DFT results

Within PW91, Si2GeO6 (C2) (remark: doubtful: it includes the strain energy of another functional's geometry) is found to have an E_mix (ref. SiO2 and GeO2, both P3221) of 14.82 meV per atom.